First-principles data

## Ho-Mo-Fe compound HoMo$_2$Fe$_{10}$ (space group Immm)
GGA-PBE results
V/N: 13.2 Å^3/atom

## Ba2ZrTiO6 (space group P4/mmm), -1% uniaxial strain along [110]
GGA-PBE results
E(ε) − E(0): 1.168 meV atom⁻¹
stress along the uniaxial loading direction (positive for tension): -2.466 GPa

## SiC (space group P3m1), ε$_{biax}$ = -1.5% in the (10$\bar{1}$0) plane
PBE+D3(BJ) results
reciprocal of the direction-averaged inverse hole effective mass: 0.565 m0
observed: SiC (6H, P63mc): hole mass = 1 m_e (p-type, Hall measurements)

## Bi2SeTe2, sheet
GGA-PBE results
computed lowest direct bandgap: 1.246 eV

## NiPd (space group R-3m)
SevenNet-0 (machine-learned potential) results
V/N: 13.4 Å^3/atom

## hafnium zirconium niobium oxide Hf$_2$ZrNbO$_8$ (space group Amm2), +1% (010) biaxial strain, out-of-plane dimension fixed
GGA-PBEsol results
E(ε) − E(0): 2.402 meV atom⁻¹
average in-plane normal stress (+ tensile, − compressive): 4.084 GPa

## ordered Hf$_{0.5}$Zr$_{0.5}$O$_2$ (space group P2$_1$/m)
PET-OMat-S (machine-learned potential) results
V/N: 11.4 Å^3/atom

## chromium molybdenum nitride CrMoN$_2$ (space group P$\bar{3}$m1), ε$_{biax}$ = -3% in the (10$\bar{1}$0) plane
GGA-PBE results
remark: doubtful
average DOS within approximately ±0.2 eV of the Fermi level: 0.667 states/eV per atom
average v$_F$: 4.260 10⁵ m/s
E(ε) − E(0): 41.55 meV atom⁻¹
average in-plane normal stress (+ tensile, − compressive): -24.26 GPa

## SnSi4C5 (space group R3m), +3.6% biaxial strain in the (11-20) plane
PET-OMAD-S+D3(BJ) (machine-learned potential) results
E(ε) − E(0): 41.38 meV atom⁻¹
average in-plane normal stress (+ tensile, − compressive): 15.59 GPa

## tetragonal PbTiO$_3$ (space group P4mm)
GW (G₀W₀@PBE) results
computed bandgap energy: 3.48 eV

## BaBiSe2Br (space group I4mm)
SevenNet-l3i5 (machine-learned potential) results
remark: doubtful: it relaxed to a cell whose proportions differ from the given one's by over 8%
heat of formation: -1.08 eV atom⁻¹

## InBNP (space group P3m1), lattice parameters set to GaBNP values
PET-MAD-S 1.6+D3(BJ) (machine-learned potential) results
second-order elastic constant C$_{11}$: 383.0 GPa
second-order elastic constant C$_{12}$: 179.8 GPa
second-order elastic constant C$_{13}$: 187.5 GPa
second-order elastic constant C$_{33}$: 655.5 GPa
second-order elastic constant C$_{44}$: -78.85 GPa